Simulation summary

Calculations on Sr2NiWO6 [P2] with r²SCAN+U yield a ρ$_{calc}$ of 5.80 g/cc and a decomposition energy ΔE$_{d}$ (compound minus competing phases) of 266 meV/atom. In the lab, Sr2NiWO6 (tetragonal double perovskite, I4/m) shows a density of 6.97 g/cm³ (powder, nanostructure, 292 K, X-ray density, nanocrystalline, 49 nm crystallites, XRD Rietveld refinement).

Calculations on YB$_{3}$C [P4/mbm] with DFT-r2SCAN yield a ρ$_{calc}$ of 4.68 g/cc, a cohesive energy (E$_{coh}$) of 6.46 eV/atom and a density of states at the Fermi energy of 0.156 per eV per atom.

With r²SCAN+rVV10, we obtain for BiSc2Se3I3 [P21/m] a ρ$_{calc}$ of 5.16 g/cc, a decomposition energy ΔE$_{d}$ (compound minus competing phases) of 34 meV/atom and a cohesive energy (E$_{coh}$) of 3.90 eV/atom.

Calculations on nickel disilicide [Fm-3m] with r²SCAN+rVV10 yield a ρ$_{calc}$ of 4.91 g/cc, a decomposition energy ΔE$_{d}$ (compound minus competing phases) of -34 meV/atom, a cohesive energy (E$_{coh}$) of 5.21 eV/atom and a density of states at the Fermi energy of 0.27 per eV per atom. Measurements on NiSi2 (Fm-3m) find a density of 4.89 g/cm³ (cubic).

With DFT-r2SCAN, we obtain for GdHfOs$_{2}$ intermetallic [Fm-3m] a ρ$_{calc}$ of 16.16 g/cc, a decomposition energy ΔE$_{d}$ (compound minus competing phases) of 209 meV/atom, a cohesive energy (E$_{coh}$) of 6.94 eV/atom and a density of states at the Fermi energy of 0.38 per eV per atom.

Calculations on YCrF6 [Fm-3m] with r²SCAN+U yield a ρ$_{calc}$ of 3.12 g/cc and a decomposition energy ΔE$_{d}$ (compound minus competing phases) of 47 meV/atom.

Calculations on Ti2PSe2 [R-3m] with r²SCAN+rVV10 yield a ρ$_{calc}$ of 4.94 g/cc, a decomposition energy ΔE$_{d}$ (compound minus competing phases) of 14 meV/atom, a cohesive energy (E$_{coh}$) of 5.06 eV/atom and a density of states at the Fermi energy of 0.40 per eV per atom.

With r²SCAN+rVV10, we obtain for the sodium cadmium telluride Na$_{2}$CdTe [Fm-3m] a ρ$_{calc}$ of 4.37 g/cc, a decomposition energy ΔE$_{d}$ (compound minus competing phases) of 249 meV/atom and a cohesive energy (E$_{coh}$) of 2.10 eV/atom.

With DFT-r2SCAN, we obtain for Li2TaNbO4 [P-6m2] a ρ$_{calc}$ of 7.68 g/cc, a decomposition energy ΔE$_{d}$ (compound minus competing phases) of 0 meV/atom and a cohesive energy (E$_{coh}$) of 6.21 eV/atom.

Calculations on the technetium manganese arsenide Tc$_{2}$MnAs [Fm-3m] with DFT-r2SCAN yield a ρ$_{calc}$ of 9.99 g/cc, a decomposition energy ΔE$_{d}$ (compound minus competing phases) of 42 meV/atom, a cohesive energy (E$_{coh}$) of 4.84 eV/atom and a density of states at the Fermi energy of 0.48 per eV per atom.

Calculations on CsZnScTe3 [Cmcm] with DFT-r2SCAN yield a ρ$_{calc}$ of 5.01 g/cc, a decomposition energy ΔE$_{d}$ (compound minus competing phases) of -24 meV/atom and a cohesive energy (E$_{coh}$) of 3.36 eV/atom.

Calculations on Li$_{2}$MgSiSe$_{4}$ [I-42m] with r²SCAN+rVV10 yield a ρ$_{calc}$ of 3.44 g/cc and a cohesive energy (E$_{coh}$) of 3.70 eV/atom.

Calculations on the cadmium chromium fluoride CdCrF$_{6}$ [R-3] with r²SCAN+U yield a ρ$_{calc}$ of 4.34 g/cc and a decomposition energy ΔE$_{d}$ (compound minus competing phases) of -33 meV/atom.

Calculations on ordered HfTiSb$_{0.5}$As$_{0.5}$ [I4mm] with DFT-r2SCAN yield a ρ$_{calc}$ of 9.62 g/cc, a decomposition energy ΔE$_{d}$ (compound minus competing phases) of 26 meV/atom, a cohesive energy (E$_{coh}$) of 5.35 eV/atom and a density of states at the Fermi energy of 0.51 per eV per atom.

With DFT-r2SCAN, we obtain for the lead europium iodide PbEu$_{2}$I$_{6}$ [P4$_{2}$/m] a ρ$_{calc}$ of 3.57 g/cc, a decomposition energy ΔE$_{d}$ (compound minus competing phases) of 19 meV/atom and a cohesive energy (E$_{coh}$) of 3.12 eV/atom.

With r²SCAN+rVV10, we obtain for the gadolinium gallium fluoride GdGaF$_{6}$ [R-3] a ρ$_{calc}$ of 5.13 g/cc, a decomposition energy ΔE$_{d}$ (compound minus competing phases) of 78 meV/atom and a cohesive energy (E$_{coh}$) of 5.21 eV/atom.